At the r²SCAN+rVV10//rev-vdW-DF2 level, the decomposition of surface-bound SiH2I2 to surface-bound SiHI2 and H on Si-terminated PtSi(011) (b < a < c) bearing an Pt precoverage of 17.7 per nm² (1.58 nm² cell) (remark: the same calculation in rev-vdW-DF2 missed its lab check on clean surfaces' barriers; an adsorbed state may be short-lived; it may split as it lands; the saddle is mainly another motion than the bond's breaking) shows an activation barrier from the adsorbed reactant of 0.01 eV.